Simulation summary

compound & symmetry & system & theory & result \\
\hline
tetragonal TaPd$_2$Cu & P4/mmm & - & DFT-r2SCAN & energy of formation -0.25 eV/atom \\
cubic TlAg$_3$Al$_4$O$_{12}$ & Im-3 & - & DFT-r2SCAN & shear modulus 120 GPa; Young's modulus 303 GPa \\
La2Al2Si2As & R-3m & (01-15) surface & r²SCAN+rVV10 & surface energy 0.87 J/m2 \\
CaBe8N6 & C2/m & - & DFT-r2SCAN & shear modulus 146 GPa; Young's modulus 350 GPa \\